DFT results

compound	symmetry	system	functional	lattice thermal conductivity κL of an individual 100 nm crystallite along the a axis [W/(m K)]	lattice thermal conductivity along the b axis within a single 100 nm grain [W/(m K)]	lattice thermal conductivity along the c axis within a single 100 nm grain [W/(m K)]
inverse spinel copper(II) gallate	Imma, No. 74	temp. 600 K	r2SCAN meta-GGA	7.0	7.8	4.3